First-principles data

According to r2SCAN+U, Mo₇O₄₈PtTa₁₆ (#8) has a theoretical density of 8.76 g/cm^3 and a formation energy with respect to competing phases of 188 meV/atom.
At the r2SCAN meta-GGA level, Al₄Pd₄RuSn₂ (#164) shows a theoretical density of 8.13 g/cm^3, a formation energy with respect to competing phases of 127 meV/atom, a cohesive energy of the solid of 4.59 eV atom⁻¹ and an electronic density of states at the Fermi level N(EF) of 0.49 per eV per atom.
At the r2SCAN meta-GGA level, AgAsNa₄Se (#74) shows a theoretical density of 3.49 g/cm^3, a formation energy with respect to competing phases of 51 meV/atom and a cohesive energy of the solid of 2.56 eV atom⁻¹.
According to r2SCAN meta-GGA, half-Heusler NiSnTh has a theoretical density of 9.63 g/cm^3, a formation energy with respect to competing phases of -107 meV/atom and a cohesive energy of the solid of 5.35 eV atom⁻¹.
At the r2SCAN+rVV10 level, Au₃NbTe₄ (#215) shows a theoretical density of 8.29 g/cm^3, a formation energy with respect to competing phases of 1 meV/atom and a cohesive energy of the solid of 3.77 eV atom⁻¹.
According to r2SCAN meta-GGA, MgC2 (P42/mnm) has a theoretical density of 2.10 g/cm^3, a formation energy with respect to competing phases of 310 meV/atom and a cohesive energy of the solid of 5.34 eV atom⁻¹. In the lab, it shows a density of 2.07 g/cm³ (tetragonal).
At the r2SCAN meta-GGA level, Cs3Ga3Te2S4 (C2/c) shows a theoretical density of 3.86 g/cm^3 and a cohesive energy of the solid of 3.34 eV atom⁻¹.
At the r2SCAN meta-GGA level, As₂Cs₃Er (#49) shows a theoretical density of 4.56 g/cm^3 and a formation energy with respect to competing phases of -7 meV/atom.
At the r2SCAN+D4 level, Te₃Th (#11) shows a theoretical density of 7.06 g/cm^3 and a formation energy with respect to competing phases of -28 meV/atom. As measured, Te3Th (P21/m) has a density of 7.4 g/cm³ (ZrSe3 type, monoclinic, measured density, direct density measurement).
According to r2SCAN+rVV10, Ca₂Sb₂Zn (#122) has a theoretical density of 4.66 g/cm^3, a formation energy with respect to competing phases of -13 meV/atom and a cohesive energy of the solid of 3.30 eV atom⁻¹.
According to r2SCAN+U, Cu₃₁O₄₈Y (#146) has a theoretical density of 6.09 g/cm^3 and a formation energy with respect to competing phases of 205 meV/atom.
According to r2SCAN meta-GGA, B₄Mn₄Si (#71) has a theoretical density of 5.90 g/cm^3, a formation energy with respect to competing phases of 55 meV/atom, a cohesive energy of the solid of 5.07 eV atom⁻¹ and an electronic density of states at the Fermi level N(EF) of 0.29 per eV per atom.
At the r2SCAN meta-GGA level, Co₃S₅Se (#4) shows a theoretical density of 5.23 g/cm^3, a formation energy with respect to competing phases of 19 meV/atom, a cohesive energy of the solid of 3.92 eV atom⁻¹ and an electronic density of states at the Fermi level N(EF) of 0.27 per eV per atom.
At the r2SCAN+U level, cubic O₇P₂Ti (#205) shows a theoretical density of 2.73 g/cm^3 and a formation energy with respect to competing phases of 27 meV/atom. In the lab, O7P2Ti (cubic, Pa-3) shows a density of 3.106 g/cm³ (x-ray data).
At the r2SCAN meta-GGA level, Bi₁₀Pt₂₆Sc₅ (#79) shows a theoretical density of 14.38 g/cm^3, a formation energy with respect to competing phases of 10 meV/atom, a cohesive energy of the solid of 5.33 eV atom⁻¹ and an electronic density of states at the Fermi level N(EF) of 0.41 per eV per atom.
According to r2SCAN+rVV10, Co₂Hf₂SnTe (#115) has a theoretical density of 11.02 g/cm^3, a formation energy with respect to competing phases of 6 meV/atom and a cohesive energy of the solid of 5.48 eV atom⁻¹.
According to r2SCAN meta-GGA, Cr3Si-type PtV₃ has a theoretical density of 10.48 g/cm^3, a formation energy with respect to competing phases of -22 meV/atom, a cohesive energy of the solid of 5.42 eV atom⁻¹ and an electronic density of states at the Fermi level N(EF) of 1.03 per eV per atom.
At the r2SCAN meta-GGA level, HfPt3 (R-3m) shows a theoretical density of 19.76 g/cm^3, a formation energy with respect to competing phases of 10 meV/atom, a cohesive energy of the solid of 7.00 eV atom⁻¹ and an electronic density of states at the Fermi level N(EF) of 0.16 per eV per atom.
According to r2SCAN0, Ca₂₃KO₃₂TaZr₃ (#38) has a theoretical density of 3.69 g/cm^3 and a formation energy with respect to competing phases of 21 meV/atom.
At the r2SCAN meta-GGA level, Al₃Cu₂PdRhZn (#160) shows a theoretical density of 7.56 g/cm^3, a formation energy with respect to competing phases of 50 meV/atom, a cohesive energy of the solid of 4.28 eV atom⁻¹ and an electronic density of states at the Fermi level N(EF) of 0.27 per eV per atom.
According to r2SCAN meta-GGA, C₈Sc₃Ti₁₃ (#166) has a theoretical density of 4.22 g/cm^3, a formation energy with respect to competing phases of 84 meV/atom, a cohesive energy of the solid of 6.25 eV atom⁻¹ and an electronic density of states at the Fermi level N(EF) of 0.76 per eV per atom.
According to r2SCAN meta-GGA, Lu4Ni3Si3I (P-6m2) has a theoretical density of 8.44 g/cm^3, a formation energy with respect to competing phases of 26 meV/atom, a cohesive energy of the solid of 5.12 eV atom⁻¹ and an electronic density of states at the Fermi level N(EF) of 0.54 per eV per atom.
According to r2SCAN meta-GGA, As₂CaCdMg (#156) has a theoretical density of 4.58 g/cm^3 and a cohesive energy of the solid of 3.07 eV atom⁻¹.
According to HSE06+D3, BF₂₄P₇Pt₂ (#160) has a theoretical density of 3.16 g/cm^3.